Q: What does DFT-PBE give for orthorhombic Al3Gd6Zn (No. 35)?
A: The volume is 26.3 Å³ per atom.

Q: What does r²SCAN+rVV10 give for rhombohedral Au3La2Pd7 (No. 160) (no spin)?
A: The formation energy is -0.63 eV per atom.